Computed values

NaSbS (#11) by r2SCAN -> volume per atom 28.8 A^3/atom
ordered Mg0.5Cd0.5SiSb1.5As0.5 (#1) by Hartree-Fock -> bulk modulus 56 GPa